| Formula | Space group | Case | Method | Remark | Result |
|---|---|---|---|---|---|
| Ca2BiTaO6 | C2/m | - | DFT-PBEsol | - | hole mass (harmonic mean over directions) 0.559 m_e; energy relative to the Amm2 structure -127.6 meV/atom |
| In2Al3As3Sb2 | Imm2 | +1.5% biaxial strain in the (001) plane | DFT-r2SCAN | - | hole mass (harmonic mean over directions) 0.169 m_e; energy relative to the unstrained cell 3.347 meV/atom; mean in-plane stress, positive in tension 1.287 GPa |
| TlLiZnS2 | I-4m2 | - | SCAN+rVV10 | - | hole mass (harmonic mean over directions) 0.464 m_e |
| Ba2La2O5 | P4/mmm | on the lattice of Ba2Y2O5 | TM | doubtful | hole mass (harmonic mean over directions) 1.072 m_e |
| COSe | R3m | on the lattice of COS | r2SCAN+D3(BJ) | - | hole mass (harmonic mean over directions) 2.021 m_e; shear modulus (Hill average) 6.85 GPa; Young's modulus (Hill average) 17.52 GPa; elastic constant C11 19.05 GPa; elastic constant C12 8.17 GPa |
| C7H7NO2Te4 | P2_1/c | - | rVV10 | - | hole mass (harmonic mean over directions) 1.320 m_e; shear modulus (Hill average) 7.38 GPa; Young's modulus (Hill average) 19.16 GPa; Poisson's ratio (Hill average) 0.299 |
| Ga2Sc3N5 | C2/m | +3% biaxial strain in the (010) plane | DFT-PBEsol | - | hole mass (harmonic mean over directions) 0.476 m_e; energy relative to the unstrained cell 21.16 meV/atom; mean in-plane stress, positive in tension 10.27 GPa |
| Cs6RbKAu4P4 | Cm | - | DFT (LDA) | - | hole mass (harmonic mean over directions) 1.080 m_e |
| defect chalcopyrite HgIn2Se4 | - | - | DFT-PBEsol | - | hole mass (harmonic mean over directions) 0.153 m_e |
| CSe2 | P4_2/mnm | at 6 GPa | r2SCAN+D3(BJ) | doubtful | hole mass (harmonic mean over directions) 0.434 m_e |
| Al2S3 | Cm | on the lattice of Ga2S3 | GLLB-SC | doubtful | hole mass (harmonic mean over directions) 1.288 m_e |
| thiourea (CH4N2S) | Pnma | -1.2% uniaxial strain along [001] | DFT-r2SCAN | - | hole mass (harmonic mean over directions) 1.384 m_e |